Within r2SCAN meta-GGA, Zr4Cr4Si7 (space group #139) is found to have a n(Zr 4d) per atom summed over filled states of 3.2, a mean energy of the filled zirconium 4d states measured from the Fermi level of -2.52 eV, a n(Cr 3d) per atom summed over filled states of 5.2, a mean energy of the filled chromium 3d states measured from the Fermi level of -2.44 eV, a n(Si 3p) per atom summed over filled states of 2.9 and a mean energy of the filled silicon 3p states measured from the Fermi level of -3.56 eV. Within r2SCAN meta-GGA, Ba3In2O5Te (space group #123) is found to have a n(O 2p) per atom summed over filled states of 5.1, an occupied O 2p band centre relative to the VBM of -2.77 eV, a n(Te 5s) per atom summed over filled states of 1.8, an occupied Te 5s band centre relative to the VBM of -9.48 eV, a n(Te 5p) per atom summed over filled states of 5.2 and an occupied Te 5p band centre relative to the VBM of -1.13 eV.